Calculated properties

Within CCSD(T)//ωB97X-D3(BJ), dissociative electron capture by gaseous CrO2Cl to give CrO2⁻ and atomic chlorine (remark: not checked against measurements; some of this molecule's thresholds have a large triples correction; spin-contaminated) is found to have a thermodynamic energy threshold E_thr at 0 K of 1.25 eV.

the gas-phase dissociative ionization e⁻ + W(iPr)Cl5 → W(iPr)Cl4 + Cl⁺ + 2 e⁻ was studied in ωB97M-V//ωB97X-D3(BJ) (remark: not checked against measurements), where its thermodynamic energy threshold E_thr at 0 K equals 14.75 eV.

Within r2SCAN-D4//ωB97X-D3(BJ), the CH2I⁺ + CH3⁻ channel in the electron-impact ion-pair dissociation of gas-phase C2H5I (parent molecule: iodoethane) (remark: not checked against measurements) is found to have a thermodynamic energy threshold E_thr at 0 K of 12.10 eV.

the gas-phase ion-pair formation e⁻ + PbBr → Pb⁺ + Br⁻ + e⁻ was studied in r2SCAN-D4//ωB97X-D3(BJ) (remark: not checked against measurements), where its thermodynamic energy threshold E_thr at 0 K equals 6.71 eV.

the gas-phase dissociative electron attachment e⁻ + Zr(OEt)4 → Zr(OEt)3 + OEt⁻ was studied in ωB97M-V//ωB97X-D3(BJ) (remark: not checked against measurements), where its thermodynamic energy threshold E_thr at 0 K equals 3.26 eV.

Within CCSD(T)//ωB97X-D3(BJ), the gas-phase dissociative ionization e⁻ + BCl2(OiPr) → BCl2 + OiPr⁺ (rearranged) + 2 e⁻ (remark: not checked against measurements) is found to have a thermodynamic energy threshold E_thr at 0 K of 11.63 eV.

the gas-phase ion-pair formation e⁻ + Hf(NMe2)(OEt) → Hf(NMe2)⁺ + OEt⁻ + e⁻ was studied in B2GP-PLYP-D3(BJ)//ωB97X-D3(BJ) (remark: not checked against measurements), where its thermodynamic energy threshold E_thr at 0 K equals 9.47 eV.

the gas-phase dissociative electron attachment e⁻ + TiCl2(NMe2) → TiCl(NMe2)⁻ + Cl was studied in r2SCAN-D4//ωB97X-D3(BJ) (remark: not checked against measurements; a ground state's spin is unsure), where its thermodynamic energy threshold E_thr at 0 K equals 4.45 eV.

the H⁻ + GeH2(NiPr2)⁺ ion-pair channel of gas-phase GeH3(NiPr2) under electron impact was studied in r2SCAN-D4//ωB97X-D3(BJ) (remark: not checked against measurements), where its thermodynamic energy threshold E_thr at 0 K equals 8.74 eV.

the gas-phase dissociative electron attachment e⁻ + SnMe2F2 → SnMe2F⁻ + F was studied in CCSD(T)//ωB97X-D3(BJ) (remark: not checked against measurements), where its thermodynamic energy threshold E_thr at 0 K equals 3.11 eV.

electron-impact cracking of MoF5 gas to MoF4⁺ + F + 2e⁻ was studied in PBE0-D3(BJ)//ωB97X-D3(BJ) (remark: not checked against measurements), where its thermodynamic energy threshold E_thr at 0 K equals 13.41 eV.

the F⁻ + GeFCl2⁺ ion-pair channel of gas-phase GeF2Cl2 under electron impact was studied in B2GP-PLYP-D3(BJ)//ωB97X-D3(BJ) (remark: not checked against measurements), where its thermodynamic energy threshold E_thr at 0 K equals 10.67 eV.

the gas-phase dissociative ionization e⁻ + SiHMe2 → SiMe2⁺ + H + 2 e⁻ was studied in ωB97M-V//ωB97X-D3(BJ) (remark: not checked against measurements), where its thermodynamic energy threshold E_thr at 0 K equals 10.42 eV.

Within ωB97M-V//ωB97X-D3(BJ), the gas-phase dissociative ionization e⁻ + InMe(NEtMe) → In(NEtMe) + CH3⁺ + 2 e⁻ (remark: not checked against measurements) is found to have a thermodynamic energy threshold E_thr at 0 K of 10.56 eV.

Within CCSD(T)//ωB97X-D3(BJ), the gas-phase ion-pair formation e⁻ + MoClI → MoCl⁺ + I⁻ + e⁻ (remark: not checked against measurements) is found to have a thermodynamic energy threshold E_thr at 0 K of 7.83 eV.

the I⁻ + YCl2⁺ ion-pair channel of gas-phase YCl2I under electron impact was studied in ωB97M-V//ωB97X-D3(BJ) (remark: not checked against measurements), where its thermodynamic energy threshold E_thr at 0 K equals 7.45 eV.

the gas-phase dissociative ionization e⁻ + RhCp(CO)(CNMe) → RhCp(CNMe)⁺ + CO + 2 e⁻ (CNMe: methyl isocyanide) was studied in B2GP-PLYP-D3(BJ)//ωB97X-D3(BJ) (remark: not checked against measurements), where its thermodynamic energy threshold E_thr at 0 K equals 8.57 eV.

Within B2GP-PLYP-D3(BJ)//ωB97X-D3(BJ), the gas-phase ion-pair formation e⁻ + ZrF4(OH2) → ZrF3(OH2)⁺ + F⁻ + e⁻ (remark: not checked against measurements) is found to have a thermodynamic energy threshold E_thr at 0 K of 9.63 eV.

Within PBE0-D3(BJ)//ωB97X-D3(BJ), the gas-phase dissociative ionization e⁻ + GaMe(SH) → GaMe⁺ + SH + 2 e⁻ (remark: not checked against measurements) is found to have a thermodynamic energy threshold E_thr at 0 K of 9.86 eV.

the gas-phase ion-pair formation e⁻ + MoCl3(NEt2) → MoCl3⁻ + NEt2⁺ (rearranged) + e⁻ was studied in ωB97M-V//ωB97X-D3(BJ) (remark: not checked against measurements), where its thermodynamic energy threshold E_thr at 0 K equals 5.40 eV.

Within B2GP-PLYP-D3(BJ)//ωB97X-D3(BJ), the gas-phase dissociative ionization e⁻ + WO2H(OiPr) → WO2H⁺ + OiPr + 2 e⁻ (remark: not checked against measurements) is found to have a thermodynamic energy threshold E_thr at 0 K of 14.08 eV.

Within PBE0-D3(BJ)//ωB97X-D3(BJ), the gas-phase dissociative electron attachment e⁻ + Hf(NHMe)(OMe)3 → Hf(NHMe)(OMe)2⁻ + OCH3 (remark: not checked against measurements) is found to have a thermodynamic energy threshold E_thr at 0 K of 4.69 eV.

Within ωB97M-V//ωB97X-D3(BJ), dissociative electron capture by gaseous MoCl2Br2 to give MoCl2Br⁻ and atomic bromine (remark: not checked against measurements) is found to have a thermodynamic energy threshold E_thr at 0 K of 0.01 eV.

Within ωB97M-V//ωB97X-D3(BJ), the I⁻ + SrI⁺ ion-pair channel of gas-phase SrI2 under electron impact (remark: not checked against measurements) is found to have a thermodynamic energy threshold E_thr at 0 K of 6.29 eV.

the gas-phase dissociative ionization e⁻ + SiCpF3 → SiCpF2 + F⁺ + 2 e⁻ was studied in r2SCAN-D4//ωB97X-D3(BJ) (remark: not checked against measurements), where its thermodynamic energy threshold E_thr at 0 K equals 24.33 eV.

the gas-phase dissociative ionization e⁻ + Y(EtCp)3 → Y(EtCp)2⁺ (rearranged) + EtCp + 2 e⁻ was studied in B2GP-PLYP-D3(BJ)//ωB97X-D3(BJ) (remark: not checked against measurements), where its thermodynamic energy threshold E_thr at 0 K equals 8.43 eV.

the gas-phase dissociative ionization e⁻ + AlMe2(CH2SiMe3) → AlMe(CH2SiMe3)⁺ (rearranged) + CH3 + 2 e⁻ was studied in r2SCAN-D4//ωB97X-D3(BJ) (remark: not checked against measurements), where its thermodynamic energy threshold E_thr at 0 K equals 8.96 eV.

Within PBE0-D3(BJ)//ωB97X-D3(BJ), the gas-phase dissociative electron attachment e⁻ + EtCHO → CH2CH2CHO⁻ + H (parent molecule: propanal) (remark: not checked against measurements) is found to have a thermodynamic energy threshold E_thr at 0 K of 3.55 eV.

the ionizing collision of an electron with a free GeH2Cl2 molecule producing GeHCl2 + H⁺ + 2e was studied in PBE0-D3(BJ)//ωB97X-D3(BJ) (remark: not checked against measurements), where its thermodynamic energy threshold E_thr at 0 K equals 16.90 eV.

the gas-phase electron-impact dissociative ionization e + IrF3(OH) → IrF3⁺ + OH + 2e was studied in ωB97M-V//ωB97X-D3(BJ) (remark: not checked against measurements; includes a large, rough spin-orbit shift; a ground state's spin is unsure), where its thermodynamic energy threshold E_thr at 0 K equals 13.97 eV.

electron-impact cracking of SiFClBr gas to SiFCl⁺ + Br + 2e⁻ was studied in B2GP-PLYP-D3(BJ)//ωB97X-D3(BJ) (remark: not checked against measurements), where its thermodynamic energy threshold E_thr at 0 K equals 12.06 eV.

Within PBE0-D3(BJ)//ωB97X-D3(BJ), dissociative electron capture by gaseous MoI3 to give MoI2⁻ and atomic iodine (remark: not checked against measurements) is found to have a thermodynamic energy threshold E_thr at 0 K of -0.25 eV.